Simulation summary

## amorphous SiO₂ film surface with an areal OH density of 4.1/nm², inhibitor layer of CF3COOH (bound by CF3COOH + OH* → C2O2F3* + H2O), slab cell with a surface area of 1.45 nm²
ωB97M-V//r2SCAN+rVV10 results
remark: r2SCAN+rVV10 missed its lab check on layers' densities and losses; one patch of a glass that a learned potential made; the slab has a lower form
full-layer coverage, until sites run out or further molecules gain over 0.5 eV less than the first: 3.4 molecules per nm²